crystal	space group	system	theory	result
Pr₂Te₄O₁₁	C2/c, No. 15	T/K = 300	r²SCAN	lattice thermal conductivity 1.9 W m-1 K-1; lattice thermal conductivity without isotope scattering 1.9 W m-1 K-1; lattice contribution to the thermal conductivity with 100 nm grains 1.5 W m-1 K-1; lattice component of thermal diffusivity 0.92 mm²/s; isochoric heat capacity per unit volume 2.10 MJ/(m³ K); anharmonic linewidth/frequency (heat-capacity-weighted, %) 2.7
Ba4Mn3O10	Cmce	at 300 K	r²SCAN+U	lattice thermal conductivity 3.0 W m-1 K-1; lattice thermal conductivity without isotope scattering 3.0 W m-1 K-1; lattice contribution to the thermal conductivity with 100 nm grains 2.3 W m-1 K-1; lattice component of thermal diffusivity 1.3 mm²/s; isochoric heat capacity per unit volume 2.36 MJ/(m³ K); anharmonic linewidth/frequency (heat-capacity-weighted, %) 1.9
β-sodium disulfide	-	T/K = 300	r²SCAN	lattice thermal conductivity 1.9 W m-1 K-1; lattice thermal conductivity without isotope scattering 1.9 W m-1 K-1; lattice contribution to the thermal conductivity with 100 nm grains 1.7 W m-1 K-1; lattice component of thermal diffusivity 1.1 mm²/s; isochoric heat capacity per unit volume 1.75 MJ/(m³ K); anharmonic linewidth/frequency (heat-capacity-weighted, %) 4.5
Ba₃SmInS₆	R3̄c, No. 167	T/K = 600	r²SCAN+rVV10	lattice thermal conductivity κ_L in the a direction 0.92 W m-1 K-1; κ_ph ∥ b 0.92 W m-1 K-1; lattice thermal conductivity along [001] 1.3 W m-1 K-1
Ba4ZrAs4	P42/nmc	at 300 K	r²SCAN+rVV10	lattice thermal conductivity 1.3 W m-1 K-1; lattice thermal conductivity without isotope scattering 1.3 W m-1 K-1; lattice contribution to the thermal conductivity with 100 nm grains 0.93 W m-1 K-1; lattice component of thermal diffusivity 1.2 mm²/s; isochoric heat capacity per unit volume 1.14 MJ/(m³ K); anharmonic linewidth/frequency (heat-capacity-weighted, %) 2.2
K₄IrO₄	C2/m, No. 12	T/K = 300	r²SCAN	lattice thermal conductivity κ_L in the a direction 1.3 W m-1 K-1; κ_ph ∥ b 1.9 W m-1 K-1; lattice thermal conductivity along [001] 1.5 W m-1 K-1
B6C	R-3m	at 600 K	r²SCAN	lattice thermal conductivity 47 W m-1 K-1; lattice thermal conductivity without isotope scattering 51 W m-1 K-1; lattice contribution to the thermal conductivity with 100 nm grains 27 W m-1 K-1; lattice component of thermal diffusivity 11 mm²/s; isochoric heat capacity per unit volume 4.14 MJ/(m³ K); anharmonic linewidth/frequency (heat-capacity-weighted, %) 0.54
SmBS₃	Pna2₁, No. 33	T/K = 600	r²SCAN	lattice thermal conductivity 0.93 W m-1 K-1; lattice thermal conductivity without isotope scattering 0.93 W m-1 K-1; lattice contribution to the thermal conductivity with 100 nm grains 0.80 W m-1 K-1; lattice component of thermal diffusivity 0.47 mm²/s; isochoric heat capacity per unit volume 1.95 MJ/(m³ K); anharmonic linewidth/frequency (heat-capacity-weighted, %) 6.2
KMnP	P4/nmm, No. 129	T/K = 600	r²SCAN	lattice thermal conductivity κ_L in the a direction 5.0 W m-1 K-1; κ_ph ∥ b 5.0 W m-1 K-1; lattice thermal conductivity along [001] 1.1 W m-1 K-1
BaGd2ZnO5	Pnma	at 600 K	r²SCAN	lattice thermal conductivity 1.7 W m-1 K-1; lattice thermal conductivity without isotope scattering 1.7 W m-1 K-1; lattice contribution to the thermal conductivity with 100 nm grains 1.6 W m-1 K-1; lattice component of thermal diffusivity 0.63 mm²/s; isochoric heat capacity per unit volume 2.78 MJ/(m³ K); anharmonic linewidth/frequency (heat-capacity-weighted, %) 7.9
GdMoN₃	C2/c, No. 15	T/K = 600	r²SCAN	lattice thermal conductivity 2.6 W m-1 K-1; lattice thermal conductivity without isotope scattering 2.6 W m-1 K-1; lattice contribution to the thermal conductivity with 100 nm grains 2.1 W m-1 K-1; lattice component of thermal diffusivity 1.0 mm²/s; isochoric heat capacity per unit volume 2.51 MJ/(m³ K); anharmonic linewidth/frequency (heat-capacity-weighted, %) 4.1
BaSr₂CaSb₂O	I4mm, No. 107	T/K = 300	r²SCAN+rVV10	lattice thermal conductivity κ_L in the a direction 2.8 W m-1 K-1; κ_ph ∥ b 2.8 W m-1 K-1; lattice thermal conductivity along [001] 1.1 W m-1 K-1
Y2CSe	R3m	at 600 K	r²SCAN	lattice thermal conductivity 4.4 W m-1 K-1; lattice thermal conductivity without isotope scattering 4.5 W m-1 K-1; lattice contribution to the thermal conductivity with 100 nm grains 3.6 W m-1 K-1; lattice component of thermal diffusivity 2.2 mm²/s; isochoric heat capacity per unit volume 1.98 MJ/(m³ K); anharmonic linewidth/frequency (heat-capacity-weighted, %) 3.6
YAuSnS₃	Pnma, No. 62	T/K = 300	r²SCAN	lattice thermal conductivity 1.2 W m-1 K-1; lattice thermal conductivity without isotope scattering 1.2 W m-1 K-1; lattice contribution to the thermal conductivity with 100 nm grains 0.93 W m-1 K-1; lattice component of thermal diffusivity 0.77 mm²/s; isochoric heat capacity per unit volume 1.60 MJ/(m³ K); anharmonic linewidth/frequency (heat-capacity-weighted, %) 2.6
LiNbO3-type nickel titanate	-	T/K = 600	r²SCAN+U	lattice thermal conductivity 6.3 W m-1 K-1; lattice thermal conductivity without isotope scattering 6.3 W m-1 K-1; lattice contribution to the thermal conductivity with 100 nm grains 4.8 W m-1 K-1; lattice component of thermal diffusivity 1.7 mm²/s; isochoric heat capacity per unit volume 3.79 MJ/(m³ K); anharmonic linewidth/frequency (heat-capacity-weighted, %) 3.6
Ba₂MnO₄	I4/mmm, No. 139	T/K = 300	r²SCAN+U	lattice thermal conductivity 5.9 W m-1 K-1; lattice thermal conductivity without isotope scattering 5.9 W m-1 K-1; lattice contribution to the thermal conductivity with 100 nm grains 4.4 W m-1 K-1; lattice component of thermal diffusivity 2.5 mm²/s; isochoric heat capacity per unit volume 2.38 MJ/(m³ K); anharmonic linewidth/frequency (heat-capacity-weighted, %) 3.2